We ran r2SCAN+U on La5V2O12 in #5 and found that its volume is 15.1 A^3/atom.